First-principles data

Formula & Symmetry & Method & Result \\
\hline
orthorhombic AsLaNZn$_{2}$ & Cmcm, #63 & r2SCAN & nearest neighbours (Zn–N) 1.95 Å; nearest neighbours (Zn–As) 2.60 Å; nearest neighbours (La–N) 2.80 Å \\
tetragonal Ir$_{2}$Nb & I4$_{1}$/amd, #141 & r2SCAN & shear modulus 147 GPa; Young's modulus 381 GPa; Poisson ratio 0.29; density 17.3 g/cm³; hydrostatic bulk modulus 309 GPa; universal anisotropy index 0.10 \\
triclinic F$_{4}$MgSn & P-1, #2 & r²SCAN + SOC & valence spin splitting 0.00 meV; valence spin splitting coefficient α 0.00 eV Å; conduction spin splitting 0.00 meV; conduction spin splitting coefficient α 0.00 eV Å \\
monoclinic Cl$_{6}$K$_{3}$Ti & P2$_{1}$/c, #14 & r²SCAN+U+rVV10 & elastic constant (C11) 39.2 GPa; elastic constant (C12) 18.0 GPa; elastic constant (C13) 13.6 GPa; elastic constant (C22) 33.7 GPa; elastic constant (C23) 14.7 GPa; elastic constant (C33) 36.0 GPa \\
monoclinic CeHfO$_{8}$Sr$_{4}$ & P2/m, #10 & r2SCAN & mean Bader basin volume (Sr) 16.7 Å³; mean Bader basin volume (Ce) 15.7 Å³; mean Bader basin volume (Hf) 10.7 Å³; mean Bader basin volume (O) 15.6 Å³ \\
CrPd4Au & Pmmm & r2SCAN & net magnetic moment 0.0 μB per atom \\
ZrTiW & Imma & r2SCAN & permittivity at 633 nm (ε1) 6.2; permittivity at 633 nm (ε2) 27 \\
C34H24Cl2O6 & P-1 & r²SCAN+rVV10 & hole mass (at 17° from a) 2.3 m_e; hole mass (at 6° from [11−1]) 5.0 m_e; hole mass (at 27° from [011]) 26 m_e \\